DFT results

cubic Ti6ZnGa in Pm-3, No. 200, Ge_Ga defect, 1 in every 4 substituted by PET-MAD-S 1.6 (machine-learned potential) → substitutional energy -0.47 eV